DFT results

[HSE06 ΔSCF on r2SCAN+rVV10 geometries] HfO₂(1̄11) (monoclinic, clean surface), C atom (in C5HF6O2; bonded to O and 2 C; one of 2 alike) of reacted hexafluoroacetylacetone (enol) (split into C5HF6O2 (on Hf) and H (on O)), adsorbed at an areal density of 0.76/nm² (remark: its lab check passed, but had no case like this; other products may be lower; less sure, as electrons probably drifted into a level that the hole pulls down): C 1s core-level binding energy (CLBE, from the surface's pre-adsorption vacuum level, aligned to one measured peak) = 293.24 eV